[r2SCAN+rVV10] bare monoclinic ZrO2(-111), reaction ZnEt2 → ZnEt* + Et* (dissociative adsorption), 1.33 nm² cell (remark: the saddle may be that of another motion; charges from the smooth valence density): Bader partial charge q of the Zr reaction center in the transition state = 2.58 e, Bader partial charge q of the O reaction center in the transition state = -1.27 e, Bader partial charge q of the Zn reaction center in the transition state = 0.97 e, Bader partial charge q of the C reaction center in the transition state = -0.37 e
[r2SCAN+rVV10] β-ZrF4 (-111) surface, ligand transfer F* + AlCl(CH3)2 → CH3* + AlFCl(CH3), which hands CH3 to a top Zr atom (originally bonded to 6 F), 1.80 nm² supercell: q_Bader(Zr, reacting atom) at the TS = 2.76 e, q_Bader(F, reacting atom) at the TS = -0.85 e, q_Bader(Al, reacting atom) at the TS = 2.50 e, q_Bader(C, reacting atom) at the TS = -0.50 e